Formula; Symmetry; System; Functional; Remark; Substitution energy E_sub [eV]
ordered Cs₀.₅Rb₀.₅CdP; P-3m1, #164; substitutional C on the P site (CP), 1/8 substitution; SevenNet-l3i5+D3(BJ) (machine-learned potential); -; 4.05
Y4Au3Zn; P4/mmm; Sn substituting for Zn, 1 in 4; r²SCAN+rVV10; doubtful: it includes the strain energy of another functional's geometry; -0.71
ordered In₀.₅Al₀.₅As₀.₅Sb₀.₅; Pm, #6; substitutional P on the Sb site (PSb) (next to 1 Al and 3 In), 1/6 substitution; AM05; doubtful: it includes the strain energy of another functional's geometry; -0.53
InGaAl3P5; P1; Cd substituting for Al (site 2 of 3), 1 in 12; mBEEF; doubtful: it includes the strain energy of another functional's geometry; 2.30
ordered CdSe₀.₂Te₀.₈; I-4m2, #119; substitutional Bi on the Te site (BiTe) (site 2 of 2), 1/12 substitution; SOGGA; doubtful: it includes the strain energy of another functional's geometry; 1.94
β-molybdenum digermanide; I4/mmm, #139; substitutional Re on the Ge site (ReGe), 1/18 substitution; r²SCAN; -; 2.90
ZrMoSe3Te; P3m1; P substituting for Se (site 3 of 3), 1 in 12; r²SCAN+rVV10; -; 1.48
MnPd₆In; P4/mmm, #123; substitutional Tl on the In site (TlIn), 1/4 substitution; PBEsol; -; 0.97
Nb₃WSi₂C₆; P3m1, #156; substitutional Hf on the Nb site (HfNb) (site 1 of 3), 1/9 substitution; r²SCAN; -; -0.65
YScIn₆; P4/mmm, #123; substitutional Ge on the In site (GeIn) (next to 8 In and 4 Y), 1/24 substitution; r²SCAN; -; 0.18
HfSnSe₂Te₂; P3m1, #156; substitutional Cl on the Te site (ClTe) (next to 3 Sn), 1/8 substitution; rev-vdW-DF2; -; -1.61
Yb₃Pt₄; R-3, #148; substitutional Au on the Pt site (AuPt) (site 1 of 3), 1/16 substitution; SCAN+rVV10; doubtful: it includes the strain energy of another functional's geometry; -0.13
Sc₅Co₂Ag; Fmmm, #69; substitutional Cd on the Ag site (CdAg), 1/4 substitution; r²SCAN+SOC; doubtful: it includes the strain energy of another functional's geometry; 0.06
ZrIrIn5; P4/mmm; Y substituting for Zr, 1 in 4; HSE06; -; -1.16
CaMgAsO4F; C2/c; P substituting for As, 1 in 4; r²SCAN; -; -3.94
Cu2I3; Cc; Ag substituting for Cu (site 2 of 2), 1 in 12; r²SCAN; -; 0.07
In4GaP3Sb2; F222; Se substituting for Sb, 1 in 6; mBEEF; doubtful: it includes the strain energy of another functional's geometry; -0.25
stannite Cu₂CdSnTe₄; -; substitutional Ga on the Cd site (GaCd), 1/4 substitution; r²SCAN; doubtful; 0.61
Mg₆YAg₄; P-6m2, #187; substitutional Li on the Mg site (LiMg) (13-fold site), 1/18 substitution; LDA; doubtful: it includes the strain energy of another functional's geometry; 0.13
monoclinic lanthanum tantalate; P2₁/c, #14; substitutional Hf on the La site (HfLa), 1/4 substitution; SevenNet-l3i5 (machine-learned potential); -; 1.70
r-TiAl₂; -; substitutional Co on the Ti site (CoTi), 1/8 substitution; PET-OMat-S (machine-learned potential); -; 1.04
Ga₅AlSn; P4/mmm, #123; substitutional Pb on the Sn site (PbSn), 1/4 substitution; PET-MAD-S 1.6 (machine-learned potential); doubtful: it relaxed to a cell whose proportions differ from the given one's by over 8%; -0.13
rock-salt hafnium mononitride; Fm-3m, #225; substitutional Cl on the N site (ClN), 1/27 substitution; r²SCAN; doubtful; 5.43
ordered Hf₀.₅Ti₀.₅As₀.₅P₀.₅; P-6m2, #187; substitutional Na on the Hf site (NaHf), 1/8 substitution; optB88-vdW; doubtful: it includes the strain energy of another functional's geometry; 2.18
CuPtF₆; R-3, #148; substitutional Bi on the Pt site (BiPt), 1/4 substitution; PBEsol; -; -3.90
Ba₃Fe₂SnO₉; P4/mmm, #123; substitutional Cr on the Fe site (CrFe), 1/4 substitution; HSE06; -; -1.81
Ti₃Cu₂O; P4₁32, #213; substitutional Mn on the Cu site (MnCu), 1/8 substitution; r²SCAN+rVV10; doubtful: it includes the strain energy of another functional's geometry; -0.16
ordered Cd₀.₆Zn₀.₄S; Cm, #8; substitutional In on the Cd site (InCd) (site 2 of 3), 1/9 substitution; HSE06; doubtful: it includes the strain energy of another functional's geometry; 1.29
L12 Fe₃Ga; -; substitutional Cr on the Ga site (CrGa), 1/8 substitution; SOGGA; doubtful; 1.06
rock-salt InN; Fm-3m; Fe substituting for In, 1 in 16; PET-OMat-S (machine-learned potential); -; 1.39
ordered In₀.₂₅Ga₀.₅Al₀.₂₅As; P-42m, #111; substitutional Pb on the In site (PbIn), 1/4 substitution; HSE06; doubtful: it includes the strain energy of another functional's geometry; 1.93
Ir₇Co; Fm-3m, #225; substitutional Rh on the Co site (RhCo), 1/4 substitution; LDA; doubtful: it includes the strain energy of another functional's geometry; -0.35